First-principles data

Q: What does ωB97M-V/SMD//B3LYP-D4 give for HF-induced Si–Si bond scission in the silicon model cluster SiH(SiH<sub>3</sub>)<sub>2</sub>–SiH<sub>3</sub> in the aqueous phase (etchant at 1 mol/L, no additional explicit waters, direct adduct-free path) (remark: this method missed its lab check; the change with temperature is unreliable)?
A: The maximum Gibbs energy rise from the reactants or any minimum to a later transition state at 80 °C is 193.5 kJ/mol and the log10 of the per-bond transition state theory rate in s⁻¹ at 80 °C in 1 M etchant is -15.8.

Q: What does r2SCAN give for Ti on Mg's site next to a vacancy of O in MgO (Fm-3m) (in its lowest form at each charge) (remark: the supercell may bias an open shell's anisotropy; not checked against measurements)?
A: The P<sub>min</sub> (q = 0), lowest principal value of the elastic dipole tensor P<sub>ij</sub> (P > 0 for expansion) is 3.5 eV, the intermediate eigenvalue of the elastic dipole tensor in charge state 0 (positive for lattice expansion) is 5.1 eV and the maximum eigenvalue of the elastic dipole tensor P<sub>ij</sub> for q = 0 (positive = expansive) is 5.1 eV.

Task: estimate the PBE0-D3(BJ)/SMD//B3LYP-D4 result for the aqueous cleavage of the Si-F bond of Si(SiH3)3-F (a cluster model of silicon after a halogen's etch) by water (6 further explicit waters, in pure water, associative path) (remark: this method missed its lab check; the change with temperature is unreliable; rough, as its top isn't a saddle).
Answer: log10 k (Eyring, per bond, k in s⁻¹, 80 °C, pure water) 3.3

Q: What does r2SCAN give for O<sub>i</sub> migration in NiSi (Pnma, No. 62) (O surrounded by 1 Si and 2 Ni at the rate-determining saddle point for three-dimensional diffusion)?
A: The ħω of O (softer of two modes perpendicular to the path, fixed host) is 44 meV and the higher vibrational energy ħω of O perpendicular to the migration path (host atoms fixed) is 70 meV.

Q: What does RPBE on rescaled rev-vdW-DF2 geometries give for Sc in place of one Si atom 0.6 Å below the Co/Si-terminated CoSi(100) surface (remark: the same calculation in rev-vdW-DF2 missed its lab check on pure metals)?
A: The ΔE<sub>seg</sub> (this site minus the equivalent site at 4.4 Å depth) is -0.88 eV.

Q: What does r2SCAN give for an O atom (bonded to 4 In; 3.74 Å from the defect) at an O vacancy with one H 2.6 Å away (charge -1; as H on metal; the missing O was bonded to 3 In; the metals nearest to the vacant site are In at 1.6 Å, In at 2.2 Å, In at 2.5 Å, In at 2.8 Å and Ga at 3.0 Å) in In-Ga-O in the amorphous phase (In:Ga at. ratio 3:1) (remark: such values missed their lab check; a learned potential made the glass; it may ionize in a larger cell; metals trap two of the electrons, and in HSE06 such forms are almost never as stable as charge +1)?
A: The ¹⁷O quadrupole coupling C_Q (eQV_zz/h) is 2.45 MHz and the EFG tensor asymmetry is 0.12.

Q: What does r2SCAN give for polar orthorhombic (Pca21) HfO2 with Al on 6.25% of the cation sites and Mo on 3.12% of the cation sites (stress-free, one quasi-random Hf29Al2MoO64 cell, lowest unconstrained path found for polarization reversal in 32 formula units) (remark: not checked against measurements; the saddle is unconfirmed)?
A: The switching barrier E<sub>b</sub> is 30.9 meV per formula unit.

Task: estimate the PBEsol on rescaled r²SCAN geometries result for an unsupported 3.03-nm-thick nanosheet with (10-10) faces, made of CW (P-6m2, No. 187) (asymmetric slab of 24 atomic layers, C-terminated top surface) (remark: functionals differ widely on its moments).
Answer: density of states at the Fermi level 0.236 states/(eV atom)

Task: estimate the HSE06-D3(BJ)//r²SCAN+rVV10 result for the etch step (*O)3SiCl + HF(g) + NH3(g) → (*O)2SiClF + *OH + NH3(g) (HF breaking the Si-O back bond, with NH3 as the proton's relay) on α-cristobalite SiO<sub>2</sub>(101) surface with a coverage of 4.9 Cl/nm² (1.63 nm² slab model) (remark: r2SCAN+rVV10 missed its lab check on barriers).
Answer: activation energy E<sub>a</sub> with respect to the adsorbed reactant state 0.76 eV, TS energy relative to isolated reactants -0.15 eV and reverse barrier from the adsorbed products 0.22 eV

Task: estimate the HSE06 on r²SCAN geometries result for In-Zn-O in the amorphous phase (In:Zn at. ratio 5:1) (defect-free) (remark: such values missed their lab check; a learned potential made the glass).
Answer: average absolute oxygen-17 quadrupole coupling constant C_Q (mean of 7 quenched samples) 3.11 MHz, average absolute oxygen-17 quadrupole coupling constant C_Q (smallest of 7 quenched samples) 3.01 MHz, upper end of the range of mean ¹⁷O C_Q magnitudes across 7 quenched samples 3.20 MHz, 1σ scatter of the mean quadrupole coupling constant magnitude C_Q of ¹⁷O over 7 quenched samples 0.08 MHz, average absolute ⁶⁷Zn quadrupole coupling constant C_Q over 7 quenched models 21.1 MHz and mean size of the quadrupole coupling C_Q of ⁶⁷Zn, lowest of 7 quenched samples 18.7 MHz

Task: estimate the RPBE result for W at the Σ13 (431)[-111] symmetric tilt grain boundary in fcc Cu (one solute atom per 0.98 nm²) (remark: the same calculation in r2SCAN missed its lab check).
Answer: solute segregation energy to the lowest-energy site from a substitutional site in bulk Cu (negative if bound) -0.26 eV

Task: estimate the r²SCAN+rVV10 result for polar orthorhombic (Pca21) ZrO2 with Y on 3.12% of the cation sites and H on 1.56% of the anion sites (stress-free, one quasi-random Zr31YO63H cell, uniform polarization reversal through the tetragonal structure).
Answer: average anion displacement relative to the cations 0.564 Å and average effective charge carried by an anion during switching -1.94 e

Q: What does r2SCAN give for cleavage along a (111) plane doped with In at Si sites in CoSi<sub>2</sub> (Fm-3m, No. 225) (fluorite type, In at 2.05 per nm² (1 per 4 in-plane primitive cells), neutral, cleavage between atomic planes 1.53 Å apart, Si-outermost on each side, In already in the bulk prior to cleaving)?
A: The q<sub>Bader</sub>(In) is 0.58 e, the shortest In-Co interatomic distance is 2.446 Å and the out-of-plane expansion at the sheet is 0.13 Å.

Task: estimate the r2SCAN result for an O vacancy near the interface of orthorhombic Hf<sub>0.5</sub>Zr<sub>0.5</sub>O<sub>2</sub>(100) on amorphous SiO<sub>2</sub> (0.7 Å into the orthorhombic Hf0.5Zr0.5O2 from interface 1, at a site bonded to 1 Hf + 1 Zr, Fermi level at the VBM of orthorhombic Hf0.5Zr0.5O2, against O2 molecules) (remark: one site in one model; a lower state of another sort isn't counted; not checked against measurements).
Answer: E<sub>f</sub> (q = +2) -1.04 eV

Task: estimate the r²SCAN molecular dynamics result for the recoil ejection of Ti from the surface of bare C54-TiSi2(001) (one trajectory following a 7.239 eV push of Ti directly away from the surface along its normal, 2 Ti-Ti and 8 Ti-Si bonds holding it, 0.07 Å beneath the uppermost atom, 1.57 nm² cell at 0 K).
Answer: net upward shift of the titanium atom 9.79 fs into the trajectory 0.52 Å, net upward shift of the titanium atom 20.92 fs into the trajectory 1.05 Å, net upward shift of the titanium atom 33.46 fs into the trajectory 1.59 Å, net upward shift of the titanium atom 45.49 fs into the trajectory 2.03 Å, net upward shift of the titanium atom 62.5 fs into the trajectory 2.56 Å and net upward shift of the titanium atom 79.49 fs into the trajectory 3.00 Å

Q: What does HSE06 give for Si on Hf's site next to W on Hf's site in monoclinic HfO2 (P21/c) (charge -2, spin 1, about C1 symmetry, nucleus: Hf with 7 O at 2.07 to 2.22 Å, 3.16 Å from the atom with the most spin) (remark: hardly checked against measurements for such a metal; may be spin-contaminated; the isotropic part lacks core polarization)?
A: The isotropic hyperfine coupling constant of ¹⁷⁷Hf is 10.9 MHz and the ¹⁷⁷Hf anisotropic hyperfine parameter b (A∥ = a + 2b) is 0.17 MHz.